Calculated properties

compound & symmetry & system & functional & remark & surface energy γ [J m-2] \\
\hline
Y7Pt2Se2 & No. 44 & (010) face, 7.5 Å film & HSE12 & doubtful: it includes the strain energy of another functional's geometry & 1.51 \\